Simulation summary

According to r2SCAN+rVV10, Ag2ZnSnTe4 (space group I-4) has an electric field gradient V$_{zz}$ at Zn of -0.034 ×10²¹ V/m², a Zn quadrupolar asymmetry parameter η$_{Q}$ of 0.00, a Zn quadrupolar coupling magnitude of 0.101 MHz, a highest Zn NQR frequency of 0.030 MHz, an electric field gradient V$_{zz}$ at Sn of -0.39 ×10²¹ V/m² and a Sn quadrupolar asymmetry parameter η$_{Q}$ of 0.00. According to DFT-r2SCAN, Zr6MnGe2 (space group P-62m) has a shear modulus of 56.1 GPa, an elastic modulus of 144 GPa, a Poisson's ratio σ of 0.28, a crystallographic density D$_{x}$ of 6.84 g/cm^3, an inverse volume compressibility of 108 GPa and an A$_{U}$ of 0.48. At the DFT-r2SCAN level, hexagonal Na$_{9}$Sn$_{4}$ intermetallic (space group P6$_{3}$/mmc) shows a density of states at the Fermi level of 0.30 per eV per atom. According to DFT-r2SCAN, monoclinic Au$_{3}$PoO$_{6}$ (space group C2/m) has an E above hull of 52 meV/atom, an E$_{coh}$ per atom of 3.32 eV/atom, a crystallographic density D$_{x}$ of 10 g/cm^3 and a SOC-corrected formation energy of -0.331 eV/atom.